Simulation summary

- Ru single atom on pristine GaS monolayer, free-standing: r²SCAN+rVV10 (remark: not checked against measurements; a trap on the path costs more to leave; the highest hop lies on one face, not in the crossing) barrier to pass through the sheet from where it lands 0.04 eV
- bare Mo(110), C atom (bonded to 3 H and C; one of 2 alike) of intact adsorbed AlMe2(OiPr), coverage 0.89 per nm²: RPBE ΔSCF on r²SCAN+rVV10 geometries (remark: its lab check passed, but had no case like this; at best metastable, as a reacted form is lower) core-level C 1s binding energy (from the Fermi level, calibrated to one measured line) 284.93 eV
- Si vacancy near the interface of SiO2 on Si(001) under 1.5% biaxial tension, in Si, 2.1 Å from interface 1, site coordinated by 4 Si, E_F at the Si VBM, chemical potential referenced to Si: HSE06 (remark: one site in one model; the defect moves or rebonds away from this site; includes a wider rearrangement of the stack; not checked against measurements) formation energy (charge +2) 1.85 eV, formation energy (charge +1) 2.05 eV, formation energy (charge 0) 2.12 eV
- bare Ru(0001) slab, reaction Hf(NMe2)4 → C8H23HfN4* + H* (by C-H scission; Hf(NMe2)4 = tetrakis(dimethylamido)hafnium) at a full inhibitor layer of aniline (bound by aniline → C6H6N* + ½ H2; 1.9 per nm²), simulation cell cross-section 1.57 nm²: r²SCAN+rVV10 (remark: not checked against measurements) transition-state energy (relative to the separated reactants) -0.77 eV, activation barrier (from the adsorbed state) 0.38 eV, shift of the transition-state energy by the inhibitor (inhibited less uninhibited surface, each at its best site) 2.80 eV, reaction energy (from the separated reactants to the adsorbed products) -1.16 eV
- gaseous RhCp(PMe3), name: (cyclopentadienyl)(trimethylphosphine)rhodium: r²SCAN-D4//ωB97X-D3(BJ) (remark: not checked against measurements) anion vertical detachment energy 0.98 eV
- gas-phase dissociative electron capture by [SnF4(thf)] producing F⁻ and neutral [SnF3(thf)], thf: tetrahydrofuran: ωB97M-V//ωB97X-D3(BJ) (remark: not checked against measurements) thermochemical threshold energy at 0 K 1.45 eV
- YF3(010), reaction YH2* + F* + H2(g) → YH3* + HF(g) at a top Y atom (originally bonded to 8 F), 1.66 nm² cell: HSE06-D3(BJ)//r²SCAN+rVV10 (remark: not checked against measurements) reaction energy of the ligand's uptake 2.22 eV
- wurtzite Al0.67Sc0.33N with La on 12.5% of the cation sites, stress-free, one quasi-random Al26Sc16La6N48 cell: r²SCAN+rVV10 mean Bader charge of Al 2.48 e, mean Bader charge of Sc 1.88 e, mean Bader charge of La 1.80 e, mean Bader charge of N -2.19 e